We ran a collision-limit estimate on PBE0-D3(BJ) on the gas-phase reaction Zr(SiMe3)(OMe)3 → Zr(OMe)3 + SiMe3 (remark: not checked against measurements) and found that its upper-bound log10 k(p→∞) at 400 °C, with k in s⁻¹ is 0.9.
We ran a collision-limit estimate on ωB97M-V//PBE0-D3(BJ) on the gas-phase reaction Ir(C5Me5)(cod) → Ir(C5Me5) + cod (cod: 1,5-cyclooctadiene) (remark: not checked against measurements) and found that its upper-bound log10 k(p→∞) at 200 °C, with k in s⁻¹ is -32.8, its upper-bound log10 k(p→∞) at 300 °C, with k in s⁻¹ is -23.4 and its upper-bound log10 k(p→∞) at 400 °C, with k in s⁻¹ is -16.8.
We ran a collision-limit estimate on r2SCAN-D4//PBE0-D3(BJ) on the gas-phase reaction Cr(CO)5(NH3) → Cr(CO)5 + NH3 (remark: not checked against measurements) and found that its upper-bound log10 k(p→∞) at 200 °C, with k in s⁻¹ is 3.5, its upper-bound log10 k(p→∞) at 300 °C, with k in s⁻¹ is 5.9 and its upper-bound log10 k(p→∞) at 400 °C, with k in s⁻¹ is 7.6.
When the gas-phase reaction HfMe(OMe)3 → Hf(OMe)3 + Me is calculated with a collision-limit estimate on r2SCAN-D4//PBE0-D3(BJ) (remark: not checked against measurements), the upper-bound log10 k(p→∞) at 200 °C, with k in s⁻¹ is -14.2, the upper-bound log10 k(p→∞) at 300 °C, with k in s⁻¹ is -8.4 and the upper-bound log10 k(p→∞) at 400 °C, with k in s⁻¹ is -4.4.
We ran a collision-limit estimate on r2SCAN-D4//PBE0-D3(BJ) on the gas-phase reaction Y(OMe)3 → Y(OMe)2 + OMe (remark: not checked against measurements) and found that its upper-bound log10 k(p→∞) at 200 °C, with k in s⁻¹ is -29.5, its upper-bound log10 k(p→∞) at 300 °C, with k in s⁻¹ is -21.1 and its upper-bound log10 k(p→∞) at 400 °C, with k in s⁻¹ is -15.3.
We ran a collision-limit estimate on ωB97M-V//PBE0-D3(BJ) on the gas-phase reaction LaCp2(NMe2) → LaCp2 + NMe2 (remark: not checked against measurements) and found that its upper-bound log10 k(p→∞) at 200 °C, with k in s⁻¹ is -18.0, its upper-bound log10 k(p→∞) at 300 °C, with k in s⁻¹ is -11.4 and its upper-bound log10 k(p→∞) at 400 °C, with k in s⁻¹ is -6.7.
We ran a collision-limit estimate on PBE0-D3(BJ) on the gas-phase reaction ReCp(C2Me2)(CO)2 → ReCp(C2Me2)(CO) + CO (C2Me2: 2-butyne) (remark: not checked against measurements) and found that its upper-bound log10 k(p→∞) at 200 °C, with k in s⁻¹ is 0.5.